When tetragonal CaMnAsF (P4/nmm, No. 129) (transition: Néel) is calculated with r²SCAN fit to orders, mean field, the mean-field T_N from exchange constants fitted to magnetic orderings is 1606 K.
When orthorhombic Ba$_{2}$NiO$_{3}$ (Cmcm, No. 63) (transition: Néel) is calculated with r²SCAN+U fit to orders, mean field, the mean-field T_N from exchange constants fitted to magnetic orderings is 530 K.
We ran r²SCAN+U fit to orders, mean field on α-PbO2-type MnF$_{2}$ (transition: Néel) and found that its mean-field T_N from exchange constants fitted to magnetic orderings is 75 K.
When tetragonal Rb$_{2}$NiCrCl$_{6}$ (I4/mmm, No. 139) (transition: Néel) is calculated with r²SCAN+U+rVV10 fit to orders, mean field, the mean-field T_N from exchange constants fitted to magnetic orderings is 294 K.
When tetragonal Ni$_{2}$(AsO$_{4}$)F (I4$_{1}$/amd, No. 141) (transition: Néel) is calculated with r²SCAN+U fit to orders, mean field, the mean-field T_N from exchange constants fitted to magnetic orderings is 32 K.
When orthorhombic VF$_{4}$ (Cmce, No. 64) is calculated with r²SCAN+U+rVV10 fit to orders, mean field, the mean-field T_N from exchange constants fitted to magnetic orderings is 46 K.
We ran r²SCAN+U fit to orders, mean field on BaFe2O4 (P-62m) (transition: Néel) and found that its mean-field T_N from exchange constants fitted to magnetic orderings is 1309 K.
We ran r²SCAN+U fit to orders, mean field on tetragonal RbCoO$_{2}$ (I$\bar{4}$2d, No. 122) (transition: Néel) and found that its mean-field T_N from exchange constants fitted to magnetic orderings is 1160 K.
We ran r²SCAN fit to orders, mean field on Fe2S3 (R-3c) (transition: Néel) and found that its mean-field T_N from exchange constants fitted to magnetic orderings is 1667 K.
When orthorhombic RbMn$_{4}$AsSe$_{3}$ (Amm2, No. 38) (transition: Néel) is calculated with r²SCAN+rVV10 fit to orders, the mean-field T_N from exchange constants fitted to magnetic orderings is 1553 K, the θ$_{CW}$ (fit to energies of magnetic configurations) is -2615 K, the spin-wave bandwidth from exchange constants fitted to magnetic orderings is 176 meV and the magnon velocity from energy mapping is 50.1 km/s.
When orthorhombic FeGeF$_{8}$ (Pmn2$_{1}$, No. 31) (transition: Néel) is calculated with r²SCAN+U+rVV10 fit to orders, the mean-field T_N from exchange constants fitted to magnetic orderings is 426 K, the θ$_{CW}$ (fit to energies of magnetic configurations) is -423 K, the spin-wave bandwidth from exchange constants fitted to magnetic orderings is 55 meV and the magnon velocity from energy mapping is 30.6 km/s.
When tetragonal TiRuO$_{4}$ (I4$_{1}$/a, No. 88) (transition: Néel) is calculated with r²SCAN+U fit to orders, the mean-field T_N from exchange constants fitted to magnetic orderings is 536 K, the θ$_{CW}$ (fit to energies of magnetic configurations) is -690 K, the spin-wave bandwidth from exchange constants fitted to magnetic orderings is 148 meV and the magnon velocity from energy mapping is 38.1 km/s.